Calculated properties

At the r2SCAN level, Cd5 Te6 Zn1 (#157) (under biaxial strain of +2% in the (0001) plane) shows an out-of-plane strain normal to (0001) of -1.379 %.
At the WC level, ordered W0.5Mo0.5 (#12) (uniaxial strain ε = +1.5% along [010]) shows an electronic DOS in a window of about ±0.2 eV centered on the Fermi energy of 0.541 states/eV per atom.